Simulation summary

1T-ZrTe2 by rev-vdW-DF2 -> volume 29.7 Å³/atom